Computed values

PBEsol predicts that the cadmium mercury zinc telluride Cd3HgZnTe5 [Cm, monoclinic] has a mean atomic volume of 32.9 Å3/atom.

PET-OMAD-S+D3(BJ) (machine-learned potential) gives ordered InTe0.5Se0.5 [R3m, rhombohedral] a mean atomic volume of 30.0 Å3/atom.